Simulation summary

the Σ9 (114)[1-10] symmetric tilt grain boundary in bcc W (loaded normal to the GB at 0 K, lateral dimensions fixed, 34-site bicrystal, minimum width 4.5 Å, GB spacing 13 Å, 450 eV cutoff, strain relative to the clean bicrystal length, tension positive) was studied in RPBE, where its normal stress at 0% elongation equals -0.3 GPa, its normal stress at 3% elongation equals 10.6 GPa, its normal stress at 6% elongation equals 19.4 GPa, its normal stress at 9% elongation equals 26.2 GPa, its normal stress at 12% elongation equals 30.5 GPa and its normal stress at 13.5% elongation equals 31.2 GPa.
a perfect crystal of fcc Rh (uniaxial tensile strain perpendicular to (111) at 0 K, no Poisson contraction or shear, minimal cell precluding slip, positive in tension) was studied in GGA-PBEsol, where its normal stress at 0% elongation equals 0.0 GPa, its normal stress at 3% elongation equals 15.3 GPa, its normal stress at 6% elongation equals 26.5 GPa, its normal stress at 9% elongation equals 34.3 GPa, its normal stress at 12% elongation equals 39.4 GPa and its normal stress at 15% elongation equals 42.5 GPa.
Within GGA-PBEsol, the Σ5 (210)[001] symmetric tilt grain boundary in fcc Cu (loaded normal to the GB at 0 K, lateral dimensions fixed, 30-site bicrystal, minimum width 3.6 Å, GB spacing 12 Å, 520 eV cutoff, strain relative to the clean bicrystal length, tension positive) (remark: not fully relaxed) is found to have a normal stress at 21.75% elongation of 13.9 GPa, a normal stress at 22.5% elongation of 15.0 GPa and a normal stress at 24% elongation of 14.7 GPa.
Bi substituting for Al at the Σ5 (210)[001] symmetric tilt grain boundary in fcc Al (one Bi atom per 0.18 nm² of boundary, pulled along its normal at 0 K with the lateral lattice held, 32-site bicrystal 4.0 Å across at its narrowest with boundaries 15 Å apart, strain counted from the clean bicrystal's length, tension positive) was studied in r²SCAN (remark: not fully relaxed), where its normal stress at 12.75% elongation equals 2.9 GPa and its normal stress at 13.5% elongation equals 2.6 GPa.
Within r²SCAN, the interstitially B-doped Σ3 (111)[1-10] symmetric tilt GB in bcc Mo (1 B atom per 0.17 nm² of GB, loaded normal to the GB at 0 K, lateral dimensions fixed, 30-site bicrystal, minimum width 4.5 Å, GB spacing 14 Å, strain relative to the clean bicrystal length, tension positive) (remark: not fully relaxed) is found to have a normal stress at 20.25% elongation of 24.3 GPa and a normal stress at 21% elongation of 23.4 GPa.
the Σ5 (210)[001] symmetric tilt grain boundary in fcc Ir (pulled along its normal at 0 K with the lateral lattice held, 30-site bicrystal 3.9 Å across at its narrowest with boundaries 13 Å apart, 450 eV cutoff, strain counted from the clean bicrystal's length, tension positive) was studied in r²SCAN (remark: not fully relaxed; a rearranged structure's, as it has already given way in part), where its normal stress at 9% elongation equals 15.0 GPa.
Zr substituting for Ni at the Σ9 (221)[1-10] symmetric tilt grain boundary in CsCl-type NiAl (1 Zr atom per 0.25 nm² of GB, loaded normal to the GB at 0 K, lateral dimensions fixed, 56-site bicrystal, minimum width 4.0 Å, GB spacing 14 Å, strain relative to the clean bicrystal length, tension positive) was studied in GGA-PBEsol (remark: a lower structure of the boundary may exist), where its normal stress at 0% elongation equals -8.8 GPa, its normal stress at 3% elongation equals -0.7 GPa, its normal stress at 6% elongation equals 5.8 GPa and its normal stress at 9% elongation equals 10.4 GPa.
the substitutionally Ga-doped Σ5 (310)[001] symmetric tilt GB in fcc Ag (1 Ga atom per 0.27 nm² of GB, loaded normal to the GB at 0 K, lateral dimensions fixed, 40-site bicrystal, minimum width 4.1 Å, GB spacing 13 Å, strain relative to the clean bicrystal length, tension positive) was studied in RPBE, where its normal stress at 0% elongation equals 0.6 GPa, its normal stress at 3% elongation equals 2.7 GPa, its normal stress at 6% elongation equals 4.3 GPa, its normal stress at 9% elongation equals 5.6 GPa, its normal stress at 12% elongation equals 6.5 GPa and its normal stress at 12.75% elongation equals 6.5 GPa.